Task: estimate the RPBE//rev-vdW-DF2 result for the reaction Si3H8* + Br* → SiH3SiH2SiH2* + HBr* on Si-terminated ZrSi2(021) (axes c < a < b) (remark: not checked against measurements; a pose with a barely broken bond is lower).
Answer: reaction energy (each species adsorbed separately) 0.56 eV

Q: What does RPBE//rev-vdW-DF2 give for the decomposition of surface-bound CCCC to 2 surface-bound C2 fragments on the Ru(0001) facet (remark: not checked against measurements)?
A: The reaction energy (each species adsorbed separately) is -0.20 eV.

Q: What does optB88-vdW//rev-vdW-DF2 give for CH3NHCH(a) → CH3NHC(a) + H(a) on the Cu(111) facet (remark: not checked against measurements)?
A: The reaction energy (each species adsorbed separately) is 0.14 eV.

Q: What does optB88-vdW//rev-vdW-DF2 give for the reaction CH3NHCH2* → CH3NHCH* + H* on Si-terminated MnP-type RhSi(011) (axes b < a < c) (remark: not checked against measurements)?
A: The reaction energy (each species adsorbed separately) is 0.29 eV.

Q: What does ωB97M-V//r²SCAN+rVV10 give for the reaction O-H* + ZrCp(NMe2)3 → O-Zr(C5H5)(NMe2)2* + HNMe2 (first ligand exchange) on OH-terminated amorphous HfO2 (6.7 OH/nm²) (1.19 nm² surface cell) (remark: not checked against measurements; one patch of a glass that a learned potential made; other bonds change too)?
A: The reaction energy (from the separated reactants to the separated products) is -1.49 eV, the reaction energy (from the separated reactants to the adsorbed products, before desorption) is -2.18 eV and the desorption energy of the gaseous product is 0.69 eV.

Task: estimate the rev-vdW-DF2 result for the decomposition of CH3NH2* to CH3NH* and H* on the Sc/Si-terminated (010) surface of ScSi indexed with c < a < b (remark: not checked against measurements; the program warned about an electronic state).
Answer: reaction energy (each species adsorbed separately) -0.58 eV

Q: What does r²SCAN+rVV10//rev-vdW-DF2 give for SiN_ads → N_ads + Si_ads on Al3Ti(110), Al-terminated (remark: not checked against measurements)?
A: The reaction energy (each species adsorbed separately) is -0.01 eV.

Task: estimate the RPBE//rev-vdW-DF2 result for BBr* + H* → HBr* + B* on Mo(110) (remark: not checked against measurements).
Answer: reaction energy (each species adsorbed separately) 1.74 eV

Task: estimate the rev-vdW-DF2 result for the decomposition of surface-bound Mo(OH)Cl4 to surface-bound MoCl4 and OH on silicon-terminated Mo3Si(110) (remark: this method puts whole depositions too far uphill).
Answer: reaction energy (each species adsorbed separately) -0.16 eV

Q: What does ωB97M-V//r²SCAN+rVV10 give for the reaction O-H* + ZrCp(NMe2)3 → O-Zr(C5H5)(NMe2)2* + HNMe2 (with further changes of bonds; ZrCp(NMe2)3 = (cyclopentadienyl)tris(dimethylamido)zirconium) on a-SiO2 with a surface OH coverage of 4.1 per nm² (1.45 nm² supercell) (remark: not checked against measurements; one patch of a glass that a learned potential made; other bonds change too; the slab has a lower form)?
A: The reaction energy (from the separated reactants to the separated products) is -2.20 eV.

Task: estimate the optB88-vdW//rev-vdW-DF2 result for the reaction NH* + O* → OH* + N* on N-terminated ε-TaN(10-11) (remark: not checked against measurements).
Answer: reaction energy (each species adsorbed separately) 1.07 eV

Q: What does RPBE//rev-vdW-DF2 give for the reaction Mo(N(CH3)2)3N* + H* → Mo(N(CH3)2)2N* + HN(CH3)2* on Mo/N-terminated β-Mo2N(001) (remark: this method puts whole depositions too far uphill)?
A: The reaction energy (each species adsorbed separately) is -0.15 eV.

Q: What does rev-vdW-DF2 give for CHCHCO* + O* -> CCHCO* + OH* on Rh (111) (remark: not checked against measurements)?
A: The reaction energy (each species adsorbed separately) is 0.24 eV.

Q: What does HSE06-D3(BJ)//r²SCAN+rVV10 give for the reaction Ge-H* + GeCl4 → Ge-Cl* + GeHCl3 on Ge(100)-(2×1), with one H on each dimer atom (1.28 nm² cell) (remark: not checked against measurements)?
A: The reaction energy (from the separated reactants to the adsorbed products) is -0.78 eV, the reaction energy (from the separated reactants to the separated products) is -0.31 eV and the desorption energy of the gaseous product is 0.47 eV.

Task: estimate the HSE06-D3(BJ)//r²SCAN+rVV10 result for the reaction OH* + FC6H4NH2 → C6H5FN* + H2O on a-Al2O3 with a surface OH coverage of 7.2 per nm² (1.11 nm² supercell) (remark: not checked against measurements; one patch of a glass that a learned potential made; the slab has a lower form).
Answer: reaction energy (from the separated reactants to the adsorbed products) -0.45 eV, reaction energy (from the separated reactants to the separated products) 0.06 eV, reaction energy (from the separated reactants to the separated products, with the surface annealed) -0.20 eV and desorption energy of the gaseous product 0.50 eV

Q: What does r²SCAN+rVV10//rev-vdW-DF2 give for the reaction Al(CH3CH(CH2)CH3)I* → Al(CH3CH(CH2)CH3)* + I* on Al-terminated γ-TiAl(110) (remark: this method puts whole depositions too far uphill; the slab's lower magnetic state isn't used)?
A: The reaction energy (each species adsorbed separately) is 0.01 eV.

Q: What does optB88-vdW//rev-vdW-DF2 give for dissociation of adsorbed Nb(CH3) into Nb(CH2)* and H* on Si-terminated NbSi2(10-12) (remark: this method puts whole depositions too far uphill)?
A: The reaction energy (each species adsorbed separately) is 0.03 eV.

Task: estimate the rev-vdW-DF2 result for HCHO(ads) → CH2(ads) + O(ads) on TiN(100) with mixed N/Ti termination (remark: not checked against measurements).
Answer: reaction energy (each species adsorbed separately) 0.23 eV

Q: What does RPBE//rev-vdW-DF2 give for the reaction Mo(N(CH3)2)* → Mo* + N(CH3)2* on Si-terminated Mo5Si3(110) (remark: this method puts whole depositions too far uphill)?
A: The reaction energy (each species adsorbed separately) is 0.80 eV.

Q: What does r²SCAN+rVV10//rev-vdW-DF2 give for IrH(CO)3(a) → Ir(CO)3(a) + H(a) on the Ir(111) facet (remark: this method puts whole depositions too far uphill)?
A: The reaction energy (each species adsorbed separately) is -0.14 eV.

Q: What does r²SCAN+rVV10 give for the reaction O-H* + Zr(NMe2)4 → O-Zr(NMe2)3* + HNMe2 (Zr(NMe2)4 = tetrakis(dimethylamido)zirconium) on hydroxylated monoclinic ZrO2(-111) with 4.5 bridging OH nm⁻² (1.33 nm² supercell) (remark: not checked against measurements)?
A: The reaction energy (from the separated reactants to the adsorbed products) is -3.37 eV, the reaction energy (from the separated reactants to the separated products) is -3.25 eV and the desorption energy of the gaseous product is 0.12 eV.

Q: What does RPBE//rev-vdW-DF2 give for the reaction Mo(OH)* + H* → Mo* + H2O* on Si-terminated hexagonal MoSi2(10-11) (remark: this method puts whole depositions too far uphill)?
A: The reaction energy (each species adsorbed separately) is 1.58 eV.

Task: estimate the rev-vdW-DF2//r²SCAN+rVV10 result for the etch step (*Si)SiH(OH)2 → *SiH + Si(OH)2(g) (Si(OH)2 leaving) on H-terminated Si(111) with one H per top-layer Si atom (1.15 nm² surface cell) (remark: r2SCAN+rVV10 missed its lab check on desorption).
Answer: reaction energy (to the separated products) 1.50 eV and desorption energy of the gaseous product 0.19 eV

Q: What does r²SCAN on r²SCAN+rVV10 geometries give for the reaction B-O + H2O → B-OH + H-O of one molecule with one B-O bond in borophosphosilicate glass with three B and two P to 14 Si (modelled as Si28B6P4O75) (at one 1.37 Å bond picked as typical, with the attacked B bonded to 3 O, and the leaving O to 1 B and 1 Si at an angle of 138° to the bond) (remark: the same calculation in r2SCAN+rVV10 missed its lab check on reaction energies; the glass is a bond-switching model)?
A: The reaction energy (from the free gas and the empty glass, negative if favourable) is -0.05 eV.